Simulation summary

ωB97X-D3(BJ) predicts that the gas-phase abstraction RuF5 + H → RuF4 + HF has a ΔS of reaction at 1 bar and 298 K of 41.5 J/(mol K) and a zero-point vibrational energy contribution to the heat of reaction of 16.6 kJ mol⁻¹.
ωB97X-D3(BJ) gives the gas-phase ligand exchange Pt(MeCp)(CH3)3 + Al(CH3)2Cl → Pt(MeCp)(CH3)2Cl + Al(CH3)3 a ΔS of reaction at 1 bar and 298 K of -9.0 J/(mol K) and a zero-point vibrational energy contribution to the heat of reaction of -4.1 kJ mol⁻¹.